Calculated properties

compound; space group; case; functional; electron affinity χ [eV]; measured
tetragonal In3P2Sb; I-4m2; (100) facet, t_film = 6.5 Å; HSE06+D3(BJ); 4.39; -
beta-silicon nitride; -; (0001) facet, t_film = 4.4 Å; vdW-DF-cx; 4.65; Si3N4 (amorphous): electron affinity 2.1 eV
monoclinic Cd3ZnO4; C2/m; (010) facet, t_film = 6.6 Å; r²SCAN; 4.88; -
monoclinic HfZrSe4; C2/m; 2D sheet, 2-layer stack; LDA; 5.46; -